At the r2SCAN+U level, Ac₂CoInO₆ [C2/m] shows a shear modulus of 55 GPa and a Young's modulus of 149 GPa. At the r2SCAN level, GdYbTh2Si8 [P6/mmm] shows a shear modulus of 39 GPa and a Young's modulus of 103 GPa. According to r2SCAN, NbCoC [Pnma] has a shear modulus of 147.2 GPa and a Young's modulus of 382 GPa. According to r2SCAN, HfPt [Pnma] has a shear modulus of 58 GPa and a Young's modulus of 158 GPa. According to r2SCAN, Ta₄V₂N₃ [C2/m] has a shear modulus of 154.1 GPa and a Young's modulus of 389 GPa. At the r2SCAN level, CsRhSn₄ [I4/mcm] shows a shear modulus of 18 GPa and a Young's modulus of 46 GPa. At the PBE level, La₂Ni₄Zn₃ [R3̄m] shows a shear modulus of 33.6 GPa and a Young's modulus of 90 GPa. According to r2SCAN, SrNi₂Si₂ [I4/mmm] has a shear modulus of 50 GPa and a Young's modulus of 121 GPa.